Computed values

compound, space group, case, method, calculated band gap [eV], experiment
Sc₃GaAlN₅, #8, -, GGA-PBEsol, 0.6, -
Na₂PbSnO₄, #187, at 2.5 GPa, PBE+D3(BJ), 0.0, -
KF, Fm-3m, +1% uniaxial strain along [001], GW (G0W0@LDA), 10.2, "unstrained KF (rocksalt, Fm-3m): band gap 10.7 eV"
RbNaAu₆S₄, #8, -, HSE06@PBE, 1.8, -
Sn₂ScTaO₆, #38, -, GGA-PBE, 2.3, -
LaB6, Pm-3m, on the lattice of CaB6, GGA-PBE, 0.0, -
CaMnFeBi₂, #119, -, GGA-PBEsol, 0.0, -
ordered NaBr₀.₇₅Cl₀.₂₅, #221, at 1.5 GPa, HSE, 5.7, -